crystal	space group	system	functional	calculated band gap E<sub>g</sub> [eV]
RuInI6	C2	-	LDA	0.00
Sc2SbSe	P-6m2	(11-20) surface, 9.8 Å film	HSE06	0.00
triclinic Ca<sub>4</sub>InMg<sub>6</sub>Zn<sub>3</sub>	P1, no. 1	-	HSE06	0.00
orthorhombic Hf<sub>2</sub>N<sub>2</sub>Se	Immm, no. 71	-	LDA	1.78